Computed values

## an O dangling bond (backed by three Hf) with added H near the interface of amorphous HfO2 on monolayer MoS2, 1.5 Å into the amorphous HfO2 from interface 2
r²SCAN+rVV10 results
remark: one site in one model; a lower structure may be missing; not checked against measurements
binding energy (positive if bound) relative to interstitial H 5.4 Å into the amorphous HfO2 (Fermi level at mid-gap of monolayer MoS2): 0.41 eV
binding energy (positive if bound) relative to interstitial H 5.4 Å into the amorphous HfO2 (Fermi level at the CBM of monolayer MoS2): 0.41 eV